Computed values

| crystal | symmetry | method | result |
|---|---|---|---|
| NaBaSc(BO3)2 | R-3, no. 148 | r²SCAN | ΔE_hull 0.0 meV atom⁻¹; E_coh 6.34 eV per atom; D_calc 3.90 g/cm³ |
| CaAu2GaAl | I-4m2 | r²SCAN | N_3d(E_F) of Ca in states/(eV·Ca atom) 0.42; N_5d(E_F) of Au in states/(eV·Au atom) 0.12; N_4s(E_F) of Ga in states/(eV·Ga atom) 0.056; N_4p(E_F) of Ga in states/(eV·Ga atom) 0.56; N_3p(E_F) of Al in states/(eV·Al atom) 0.51 |